First-principles data

Q: What does r2SCAN+rVV10 give for the LaP(100) (Fm-3m)/Ge(100) (Fd-3m) interface?
A: The work of separation is 1.27 J/m², the shortest distance across is 2.36 Å and the interface dipole is -0.955 eV.

Task: estimate the dielectric-dependent PBE0 result for an a-Al0.9Zn0.1O1.45/GaN gate stack (remark: a learned potential made the glass).
Answer: computed insulator gap 6.82 eV

Q: What does r2SCAN+rVV10 with HSE06 band edges give for monolayer MoS2 contacted by Mo(110) (remark: this method failed a lab check: a barrier's change between two contacts, against spectra)?
A: The electron barrier is 0.715 eV and the hole barrier is 1.36 eV.

Q: What does r2SCAN give for the amorphous SiO2/HfO2 interface modified by an oxide layer of 75 at.% Dy and 25 at.% Ba on a cation basis (remark: a learned potential made the glass)?
A: The threshold shift is -0.667 V, the added thickness is 2.69 Å and the energy per cation from its crystalline oxide is -0.510 eV.

Q: What does r2SCAN+rVV10 with HSE06 band edges give for HgI2(001) (P4_2/nmc) on CdS(11-20) (P6_3mc)?
A: The valence offset (film less substrate) is 0.247 eV and the conduction offset (film less substrate) is -0.176 eV.

Task: estimate the r2SCAN+rVV10 result for Fm-3m Ir2P(111) on P-3m1 HfSe2(0001).
Answer: shortest distance across 2.48 Å and interface dipole -0.0638 eV

Task: estimate the r2SCAN+rVV10 result for P-6m2 WC(10-11) on Pnma Ru4Si3(001).
Answer: work of separation 4.64 J/m², shortest distance across 2.02 Å and contact potential -0.381 eV

Task: estimate the r2SCAN+rVV10 result for the ZnTe(111)B (F-43m)/Li2O(111) (Fm-3m) interface.
Answer: work of separation 0.718 J/m², shortest distance across 1.87 Å and interface dipole 1.97 eV

Task: estimate the r2SCAN+rVV10 result for the VFeSb(110) (F-43m)/ZrO2(110) (Fm-3m) interface.
Answer: work of separation 1.75 J/m², shortest distance across 1.86 Å and interface dipole 1.41 eV

Task: estimate the r2SCAN+rVV10 result for Imm2 Cu2GeTe3(121) on I4/mcm W5Si3(101).
Answer: work of separation 2.75 J/m², shortest distance across 2.65 Å and contact potential 0.0262 eV

Task: estimate the r2SCAN+rVV10 result for I4/mmm In(101) on Fm-3m ScSe(100).
Answer: work of separation 0.958 J/m², shortest distance across 3.05 Å and contact potential 0.983 eV

Q: What does r2SCAN give for SbZr/a-HfO2 (remark: a learned potential made the glass; this method failed a lab check: effective work function on HfO₂)?
A: The effective work function is 3.70 eV.

Task: estimate the r2SCAN+rVV10 with HSE06 band edges result for MgSc2S4(100) (Fd-3m) on SrBi2Ta2O9(100) (Cmc2_1).
Answer: valence offset (film less substrate) 1.57 eV and conduction offset (film less substrate) 0.446 eV

Q: What does r2SCAN with HSE06 band edges give for a Gd3Si5 contact to Si(110), with In segregated at the interface (remark: this method failed a lab check: a barrier's change on adding atoms; 4f levels left out)?
A: The electron barrier is 0.515 eV and the hole barrier is 0.604 eV.

Q: What does r2SCAN give for a Hf contact to AlSb(001)?
A: The interface energy is 0.308 J/m².

Q: What does r2SCAN+rVV10 give for Cmcm KCuO2(010) on Fm-3m SrS(100)?
A: The work of separation is 0.295 J/m², the shortest distance across is 2.90 Å and the interface dipole is -1.36 eV.

Task: estimate the r2SCAN+rVV10 result for F-43m CdS(110) on Pm-3m BaSnO3(110), fit 3.
Answer: work of separation 0.694 J/m², shortest distance across 1.64 Å and interface dipole 0.322 eV

Task: estimate the a dielectric-dependent hybrid+SOC result for the junction between β-Ga1.25Al0.75O3 and β-Ga2O3, coherently strained to (−201)-oriented β-Ga2O3 (remark: this method failed a lab check: barrier for holes).
Answer: hole barrier from the first layer into the second -0.0873 eV

Task: estimate the derived from HSE06 and from an estimate of the branch point (r2SCAN) result for orthorhombic In2AlN3 [Cmc2_1].
Answer: shifted height of the branch point above the conduction-band bottom 0.141 eV

Task: estimate the HSE06 with r2SCAN's spin-orbit shift result for the 2D heterostructure PtTe2/W0.25Mo0.75Se2.
Answer: computed lower sheet's gap 1.78 eV and computed upper sheet's gap 0.646 eV

Task: estimate the HSE06+SOC result for the junction between GaSb and In0.4375Al0.3125Ga0.25As0.75Sb0.25, coherently strained to (001)-oriented GaSb.
Answer: electron barrier from the first layer into the second -0.396 eV, hole barrier from the first layer into the second 0.423 eV, computed first layer's gap 0.589 eV and computed second layer's gap 0.615 eV

Q: What does r2SCAN+rVV10 give for the LiF(001)–Au(111) interface?
A: The spacing is 3.04 Å.

Q: What does r2SCAN with HSE06 band edges give for a Be contact to CdSe(10-10) (remark: this method failed a lab check: a barrier's change between two contacts on one III–V crystal; this method failed a lab check: a barrier's change between two nitrides or other such compounds on Si or Ge)?
A: The electron barrier is -0.216 eV and the hole barrier is 1.63 eV.

Task: estimate the r2SCAN+rVV10 with HSE06 band edges result for ZnCO3(10-14) (R-3c) on GaBO3(10-14) (R-3c).
Answer: valence offset (film less substrate) 0.309 eV and conduction offset (film less substrate) -0.160 eV

Task: estimate the r2SCAN+rVV10 with HSE06 band edges result for Fm-3m BaO(100) on Pbam Ca2SnO4(010).
Answer: valence offset (film less substrate) 1.26 eV and conduction offset (film less substrate) 0.0104 eV

Q: What does r2SCAN+rVV10 give for the LaCd(100) (Pm-3m)/NbPd3(001) (I4/mmm) interface?
A: The work of separation is 3.33 J/m², the shortest distance across is 2.95 Å and the contact potential is -1.46 eV.

Task: estimate the r2SCAN+rVV10 result for I4/mcm Mo5Si3(110) on R-3m RbLaS2(10-11) (remark: this method failed a lab check: work of separation).
Answer: work of separation 1.27 J/m²

Q: What does r2SCAN+rVV10 give for the NbN(100) (Fm-3m)/Li2AgSb(100) (F-43m) interface?
A: The shortest distance across is 1.98 Å and the interface dipole is 0.262 eV.

Task: estimate the r2SCAN+rVV10 result for Fm-3m CdF2(111) on Fd-3m Si(111).
Answer: shortest distance across 1.68 Å

Q: What does r2SCAN+rVV10 give for I4/mcm Zr2Si(001) on Fm-3m TaN(100), fit 2?
A: The work of separation is 3.58 J/m², the shortest distance across is 1.83 Å and the contact potential is 0.992 eV.

Task: estimate the r2SCAN+rVV10 with HSE06 band edges result for F-43m CdS(100) on Fm-3m PbS(100).
Answer: valence offset (film less substrate) -1.46 eV and conduction offset (film less substrate) 0.203 eV

Task: estimate the r2SCAN+rVV10 result for the NbN(100) (Fm-3m)/CdSe(10-10) (P6_3mc) interface (remark: this method failed a lab check: work of separation).
Answer: work of separation 0.711 J/m²